rev-vdW-DF2 gives an ordered monolayer of the phosphonic acid C10H6F17O3P (R-PO(OH)2 → RPO3* + H2, R = 1H,1H,2H,2H-perfluorodecyl) on clean Cu(100) (2.63 molecules/nm², 1 per cell) (remark: not checked against measurements) an energy change per molecule on reaction of the gas with the uncoated surface (negative if energy is released) of -1.91 eV, an area-normalized reaction energy with respect to the uncoated substrate and the vapor (negative values favorable) of -5.0 eV/nm² and a bare-substrate work function of 4.81 eV.

r²SCAN ΔSCF on r²SCAN+rVV10 geometries predicts that an F atom (bonded to C; one of 3 alike) of intact adsorbed CF3COOH on Mo(110) surface with a 1/2 ML (2×1) oxygen overlayer in threefold sites (coverage = 0.89/nm2) (remark: not checked against measurements; at best metastable, as a reacted form is lower) has a ΔBE(F 1s) vs. F bonded to C in CF<sub>3</sub>COOH(g) (adsorbate-free surface work function Φ added) of -1.21 eV, an initial-state contribution to the F 1s core-level shift relative to F bonded to C in gas-phase CF<sub>3</sub>COOH, with the work function of the adsorbate-free surface added of 0.62 eV and a final-state component ΔE<sub>final</sub> of the F 1s shift from F bonded to C in CF<sub>3</sub>COOH gas, after addition of the work function of the surface without adsorbate of -1.83 eV.

harmonic free energies on RPBE//rev-vdW-DF2 gives a layer of H* adatoms on Si-terminated HfSi(210) (axis convention b < c < a) (supercell area of 1.07 nm²) (remark: not checked against measurements; rough, and ignores reactions) a coverage in equilibrium with 10 Pa of H<sub>2</sub> at 200 °C of 0.0 per nm², a coverage in equilibrium with 10 Pa of H<sub>2</sub> at 300 °C of 0.0 per nm² and a coverage in equilibrium with 10 Pa of H<sub>2</sub> at 400 °C of 0.0 per nm².

r²SCAN+rVV10 predicts that PH<sub>3</sub> on the bare surface of amorphous InGaZnO<sub>4</sub> (undissociated, 0.86 molecules/nm²) (remark: one small patch, and a learned potential made the glass) has a surface deformation energy of 0.30 eV, a distortion energy of the adsorbate, E<sub>dist</sub>,ads of 0.10 eV, an interaction energy of the strained adsorbate and surface in the distortion/interaction analysis of -1.58 eV, a non-local van der Waals contribution to the adsorption energy of -0.15 eV, a ΔZPVE upon adsorption of 0.09 eV and a highest adsorbate harmonic frequency of 2509 cm⁻¹.

DD-RSH-CAM gives a nickel-on-hafnium substitution in monoclinic HfO<sub>2</sub> a d<sub>NN</sub>(Ni–O) at q = -1 of 1.94 angstrom, a displacement of Ni from the lattice site in charge state -1 of 0.14 angstrom, a d<sub>NN</sub>(Ni–O) at q = -2 of 1.97 angstrom and a displacement of Ni from the lattice site in charge state -2 of 0.23 angstrom.

r2SCAN predicts that Ti_Zn with added H near the a-HfO<sub>2</sub>/a-InGaZn<sub>4</sub>O<sub>7</sub> interface (within non-crystalline InGaZn<sub>4</sub>O<sub>7</sub>, 2.0 Å from interface no. 1) (remark: one site in one model; an unsure charge correction; not checked against measurements) has a defect passivation energy, H<sub>2</sub> molecule reference, mid-gap Fermi level of amorphous InGaZn<sub>4</sub>O<sub>7</sub> (negative = energy released) of -1.50 eV.

HSE06 gives a tin-on-silicon substitution in Si<sub>2</sub>N<sub>2</sub>O (space group Cmc2<sub>1</sub>, No. 36) (charge -1, spin 1/2, about C1 symmetry, nucleus: N with 2 Si at 1.68 to 1.69 Å and 1 Sn at 2.11 Å, 2.11 Å from the atom with the most spin) (remark: this charge is never the stable one) a p-orbital spin population in the atom's PAW sphere of 0.006 electrons.

r2SCAN gives an extra Cu atom in fluorosilicate glass (SiOF) with 7% F (charge +2, mean over cells' lowest sites) (remark: the glass is a bond-switching model) a Bader effective charge of Cu, positive for electron loss of 1.28 e and a total magnetisation of 1 Bohr magnetons.

HSE06 (partly with r²SCAN force constants) + T-matrix and Boltzmann transport predicts that a substitutional rhodium atom in diamond cubic Si (charge state +1, free-carrier scattering neglected) (remark: the same calculation in r2SCAN missed its lab check on dopants that give free carriers; from a small supercell, whose images affect the defect strongly) has a κ<sub>ph</sub> (T = 300 K, n<sub>def</sub> = 1 × 10¹⁷ cm⁻³) of 173 W/(m K), a phonon heat conductivity for 1 × 10¹⁸ defects per cubic centimetre at 300 K of 167 W/(m K), a lattice thermal conductivity at 300 K for a defect concentration of 1 × 10¹⁹ cm⁻³ of 141 W/(m K), a lattice thermal conductivity κ<sub>L</sub> (300 K, 1e20 defects/cm³) of 79.5 W/(m K) and a κ<sub>L</sub> at 300 K with 1 × 10²¹ defects/cm³ of 27.7 W/(m K).

transition-state theory on r²SCAN+rVV10 gives tetrakis(dimethylamido)hafnium adsorbed on a full inhibitor layer of trichloro(propyl)silane (bound by Si(nPr)Cl3 + H* → SiC3H7Cl2* + HCl; 2.6 per nm²) on a-Si<sub>3</sub>N<sub>4</sub> with 4.3 NH<sub>2</sub>/nm² and 4.3 NH/nm² (surface cell area 1.16 nm²) (remark: not checked against measurements; one patch of a glass that a learned potential made; the slab has a lower form; with estimated vibrations) an Arrhenius parameter E<sub>a</sub> of molecular desorption at 250 °C of 0.68 eV, a log10 of the frequency factor for molecular desorption in s⁻¹ at 250 °C of 19.1, a lg(k<sub>des</sub>/s⁻¹), molecular desorption, T = 150 °C of 11.0 and a lg(k<sub>des</sub>/s⁻¹), molecular desorption, T = 250 °C of 12.6.

rev-vdW-DF2 predicts that the reaction 2 Ru(chd)(CO)3(g) + 3/2 Si2H6(g) → Ru2Si3(s) + 2 C6H6(g) + 6 CO(g) + 13/2 H2(g) (chd: 1,3-cyclohexadiene) (remark: this method missed its lab check, putting depositions too far uphill) has a ΔE<sub>el</sub> for the reaction of 1.44 eV, a Gibbs free energy of reaction at 200 °C and 1 bar partial pressure of each gas of -6.11 eV, a Gibbs free energy of reaction at 300 °C and 1 bar partial pressure of each gas of -7.48 eV and a Gibbs free energy of reaction at 400 °C and 1 bar partial pressure of each gas of -8.86 eV.

scalar-relativistic r²SCAN gives an isolated pair of neutral Li and Os atoms (lowest electronic state found, the interaction energy over the bare nuclei's repulsion) (remark: not checked against measurements) a screening function at r = 0.4 Å of 0.0865, a screening function at r = 0.45 Å of 0.0696, a screening function at r = 0.5 Å of 0.0564 and a screening function at r = 0.6 Å of 0.0378.